| Crystal | Space group | Case | Functional | Result |
|---|---|---|---|---|
| HfTiS6 | Pm | valence-band holes | HSE06 with spin–orbit coupling | highest power factor over relaxation time (with a coefficient of at least 100 microvolt per K, 300 K) 8.5 ×10¹⁰ W/(m K² s) |
| ZnIn2Te3S | P1 | - | r²SCAN+rVV10 | highest phonon frequency 307 cm-1; highest longitudinal phonon frequency at gamma 307 cm-1; mean phonon frequency 132 cm-1; Debye temperature of the mean phonon frequency 253 K; widest phonon gap 52 cm-1; zero point energy 24.5 meV/atom |